Simulation summary

| Compound | Symmetry | Functional | Remark | ΔE$_f$ [eV atom⁻¹] |
|---|---|---|---|---|
| PbMgSeTe | R3m | DFT (PBEsol) | - | -0.71 |
| Zr$_2$CrFe$_3$ | R$\bar{3}$m | HSE06 hybrid DFT | not the ground state; doubtful | 0.03 |
| NbWAu$_2$ | Pmmm | r2SCAN meta-GGA | - | 0.19 |
| MgBePb$_2$As$_4$ | I$\bar{4}$ | r2SCAN meta-GGA | - | -0.18 |
| CaMgZn$_2$In | I$\bar{4}$m2 | HSE06 hybrid DFT | - | -0.25 |
| Mo2InC | P-6m2 | PET-OMAD-S (machine-learned potential) | - | 0.02 |
| YTlTeS | C2/m | DFT (PBEsol) | - | -1.26 |
| NbSiC2 | P63mc | DFT (PBEsol) | - | 0.13 |
| TiPt$_3$ | I4/mmm | RPA@r²SCAN | - | -0.85 |
| CsRb$_2$Na$_3$As$_2$ | R$\bar{3}$m | revTPSS | - | -0.35 |
| MoNi$_2$ | P6/mmm | DFT (PBEsol) | - | -0.08 |
| aluminum niobate (AlNbO$_4$) | F$\bar{4}$3m | RPA@r²SCAN | - | -2.89 |
| La4Te3SeS2 | Pm | r²SCAN+D3(BJ) | - | -1.98 |
| Ba$_4$CaTe$_5$ | I4/mmm | r2SCAN meta-GGA | - | -2.04 |
| LiInCu$_4$ | F$\bar{4}$3m | LAK | doubtful: it includes the strain energy of another functional's geometry | -0.05 |
| MgY$_2$SnN$_4$ | I$\bar{4}$2m | PET-OMat-S (machine-learned potential) | - | -0.91 |
| Ti$_8$ZnCd | Cmmm | optB88-vdW | doubtful: it includes the strain energy of another functional's geometry | -0.03 |
| InAl$_2$NAs$_2$ | P3m1 | HSE06 hybrid DFT | doubtful: it includes the strain energy of another functional's geometry | -0.32 |
| La$_2$PdPtIn$_2$Ga$_4$ | C222 | MACE-MPA-0 (machine-learned potential) | - | -0.68 |
| Ca$_2$MgPAs | Cmc2$_1$ | PET-OMat-S (machine-learned potential) | - | -1.07 |
| SrAl2H2 | P-3m1 | RPA@r²SCAN | doubtful: it includes the strain energy of another functional's geometry | -0.36 |
| Ru$_2$Ir$_2$Co | Immm | r2SCAN meta-GGA | - | 0.06 |
| BaMg$_6$Al$_2$ | P4/mmm | vdW-DF-cx | - | -0.12 |
| Sr$_2$HgO$_2$Cl$_2$ | C2/m | r²SCAN+D3(BJ) | doubtful: it includes the strain energy of another functional's geometry | -2.37 |